Calculated properties

Compound, Space group, Method, Result
Li2UHf2Se6, C2/m, r2SCAN meta-GGA, d_NN(Li–Se) 2.69 Å; d_NN(Hf–Se) 2.70 Å; d_NN(U–Se) 2.89 Å
MgNiRhSb, #216, r2SCAN meta-GGA, d_NN(Mg–Ni) 2.70 Å; d_NN(Mg–Rh) 2.70 Å; d_NN(Ni–Sb) 2.70 Å